ScAl7N8 in Cm, Al-site Ge (Ge_{Al}), an ordered alloy, on the 2a site with 4 N neighbours at a mean 1.91 Å | r2SCAN (remark: this charge state isn't settled) | Ge site-projected magnetic moment inside the PAW augmentation sphere, defect charge -2: 0.17 μB